Simulation summary

rVV10 predicts that an atomically thin sheet of LuScS2Br2 (Pmm2) (1-layer) has a formation energy from the elements of -2.05 eV per atom.

r²SCAN gives PrGeSi (Imma) (remark: doubtful: it relaxed to a cell whose proportions differ from the given one's by over 8%) a formation energy from the elements of -0.78 eV per atom.